Simulation summary

Formula, Space group, System, Method, Remark, Result
elemental ruthenium (Ru), "P63/mmc, No. 194", "(3-1-20) surface plane, miscut from (10-10), no reconstruction, short first interlayer spacing on the terrace, lowest-energy step-edge termination (PBEsol), minimum coordination number 7 at Ru", RPBE on rescaled PBEsol geometries, not checked against measurements, surface energy 3.1 J m⁻²
a free-standing (001) film of 2 cation layers cut from monoclinic (P21/c) Hf0.5Zr0.5O2, -, "Hf and Zr in alternate planes, bare", PBEsol on r2SCAN+rVV10 geometries, not checked against measurements; it may have no barrier to the lower form; only metastable, surface energy (mean of both faces) 1.8 J m⁻²; ΔE vs. bulk monoclinic (P21/c) 1503.0 meV per cation; vacuum-level difference ΔE_vac between the two sides (absolute value) 0.12 eV
unsupported (110) nanosheet comprising 8 cationic layers of orthorhombic Pca21-ZrO2, -, "polar axis [001], HCl-covered surfaces (3 HCl/37 Å² each)", PBEsol on r2SCAN+rVV10 geometries, not checked against measurements, "surface energy (mean of both faces, relative to the crystal and free HCl at 0 K) -0.4 J m⁻²; formation energy relative to monoclinic P21/c bulk and gas-phase HCl at 0 K -70.8 meV per cation; polymorph energy of the bulk from which the slab was cut, measured from the monoclinic (P21/c) bulk 52.3 meV per cation; [E(slab + n HCl) − E(bare slab) − n E(HCl)]/n -1.509 eV"
isolated slab with 5 metal-atom layers built from bulk antipolar Pbca HfO2 in the (211) orientation, -, "Miller indices referred to a 10.0 × 5.2 × 5.0 Å cell, 8 H2O adsorbed per 89 Å² surface cell on each side", r2SCAN on r2SCAN+rVV10 geometries, the same calculation in r2SCAN+rVV10 missed its lab check, "surface energy (mean of both faces, relative to the crystal and free H2O at 0 K) -0.3 J m⁻²; [E(slab + n H2O) − E(bare slab) − n E(H2O)]/n -1.165 eV"
freestanding anatase (I41/amd) TiO2 (001) slab with 6 cation layers, -, "both in-plane lattice parameters strained by +2%, bare faces", one-shot HSE06 on r2SCAN+rVV10 orbitals and geometries, not checked against measurements, "surface energy (mean of both faces, relative to the equally strained crystal) 1.1 J m⁻²"